Calculated properties

Calculations on the reaction Ru(CH2CHCHCH2)(CO)3(g) + H2(g) → Ru(s) + 2 C2H4(g) + 3 CO(g) with ωB97M(2) with measured sublimation enthalpies (remark: the same calculation in ωB97M-V missed its lab check) yield a reaction enthalpy at 298 K of 2.15 eV.

With CCSD(T) with measured sublimation enthalpies, we obtain for the reaction Rh(CH2CHCHCH2)Cp(g) + 1/2 CH3CH(CH3)OH(g) → Rh(s) + CpH(g) + 1/2 CH3C(CH2)OH(g) + CH2CHCHCH2(g) a reaction enthalpy at 298 K of 0.53 eV.